Calculated properties

Crystal  System  Method  Remark  Stiffness coefficient C44 [GPa]  Stiffness coefficient C55 [GPa]  Stiffness coefficient C66 [GPa]
Y-substituted polar orthorhombic Hf0.5Zr0.5O2 with Y on 6.25% of cation sites and 1.56% of the O sites vacant to compensate it  film orientation (111), biaxial strain -3%, alloy model: one Hf15Zr15Y2O63 SQS, domain state: single, tensor axes: 1 = long axis, 3 = P direction from the fluorite reference  GGA-PBEsol  not checked against measurements  78  77  117
La- and Ta-codoped o-HfO2 (Pca2₁), La at 3.12% and Ta at 3.12% of the cation sublattice  at zero stress, single quasirandom Hf30LaTaO64 supercell without domain walls, tensor axes: 1 long axis, 3 along P (P = 0 in fluorite)  LDA  not checked against measurements  94  98  138
Pca2₁ HfO2  (001) film with εxx = εyy = 0% in the film plane, monodomain, index 1 for the long axis, index 3 for the polarization direction relative to fluorite  LDA  not checked against measurements  97  103  145
Er-substituted polar orthorhombic HfO2 with Er on 6.25% of cation sites and 1.56% of the O sites vacant to compensate it  film orientation (001), biaxial strain +2%, alloy model: one Hf30Er2O63 SQS, domain state: single, tensor axes: 1 = long axis, 3 = P direction from the fluorite reference  r²SCAN  not checked against measurements  84  55  97
polar orthorhombic HfO2 (space group Pca2_1) with 12.5% of the cations replaced by Sc and 6.25% of the anions replaced by F  at zero stress, single quasirandom Hf28Sc4O60F4 supercell without domain walls, tensor axes: 1 long axis, 3 along P (P = 0 in fluorite)  r²SCAN  not checked against measurements  90  87  124
polar orthorhombic HfO2 with Ti substituting for 6.25% of the cations  film orientation (111), biaxial strain +1%, alloy model: one Hf30Ti2O64 SQS, domain state: single, tensor axes: 1 = long axis, 3 = P direction from the fluorite reference  GGA-PBEsol  not checked against measurements  85  72  120
Al- and Ta-codoped o-Hf0.5Zr0.5O2 (Pca2₁), Al at 6.25% and Ta at 6.25% of the cation sublattice  film orientation (001), biaxial strain -2%, alloy model: one Hf14Zr14Al2Ta2O64 SQS, domain state: single, tensor axes: 1 = long axis, 3 = P direction from the fluorite reference  LDA  not checked against measurements  90  96  119
Sr-substituted polar orthorhombic HfO2 with Sr on 3.12% of cation sites and 1.56% of the O sites vacant to compensate it  film orientation (111), biaxial strain +3%, alloy model: one Hf31SrO63 SQS, domain state: single, tensor axes: 1 = long axis, 3 = P direction from the fluorite reference  r²SCAN+rVV10  not checked against measurements  76  46  90
lanthanum- and titanium-doped Pca2_1 ZrO2 with the two dopants on 6.25% and 3.12% of the cation sites respectively and 1.56% of the O sites vacant for charge compensation  at zero stress, single quasirandom Zr29La2TiO63 supercell without domain walls, tensor axes: 1 long axis, 3 along P (P = 0 in fluorite)  HSE  not checked against measurements  78  58  96
Zn-substituted polar orthorhombic ZrO2 with Zn on 3.12% of cation sites and 1.56% of the O sites vacant to compensate it  film orientation (001), biaxial strain 0%, alloy model: one Zr31ZnO63 SQS, domain state: single, tensor axes: 1 = long axis, 3 = P direction from the fluorite reference  GGA-PBEsol  not checked against measurements  74  75  108
polar orthorhombic (Pca21) HfO2 with Sr on 6.25% of the cation sites and compensating vacancies on 3.12% of the O sites  (111) film at 0% biaxial strain, one quasi-random Hf30Sr2O62 cell, single domain, axis 1 the long one and 3 along the polarization as counted from fluorite  LDA  not checked against measurements  90  85  115
Er-substituted polar orthorhombic HfO2 with Er on 12.5% of cation sites and 3.12% of the O sites vacant to compensate it  at zero stress, single quasirandom Hf28Er4O62 supercell without domain walls, tensor axes: 1 long axis, 3 along P (P = 0 in fluorite)  LDA  not checked against measurements  76  67  105
Be-substituted polar orthorhombic HfO2 with Be on 3.12% of cation sites and 1.56% of the O sites vacant to compensate it  at zero stress, single quasirandom Hf31BeO63 supercell without domain walls, tensor axes: 1 long axis, 3 along P (P = 0 in fluorite)  HSE  not checked against measurements  93  78  123
polar orthorhombic (Pca21) HfO2 with Sn on 6.25% of the cation sites and uncompensated vacancies on 1.56% of the O sites  stress-free, one quasi-random Hf30Sn2O63 cell, single domain, axis 1 the long one and 3 along the polarization as counted from fluorite  r²SCAN+rVV10  not checked against measurements  93  90  128
Nd-substituted polar orthorhombic Hf0.5Zr0.5O2 with Nd on 12.5% of cation sites and 3.12% of the O sites vacant to compensate it  at zero stress, single quasirandom Hf14Zr14Nd4O62 supercell without domain walls, tensor axes: 1 long axis, 3 along P (P = 0 in fluorite)  r²SCAN  not checked against measurements  74  57  94
o-HfO2 (Pca2₁, polar) with 3.12% of O sites vacant and uncompensated  monodomain (111) epilayer, biaxial strain ε∥ = -2%, Hf32O62 cell, longest lattice axis as 1, direction of P from the fluorite parent as 3  r²SCAN+rVV10  not checked against measurements  102  110  152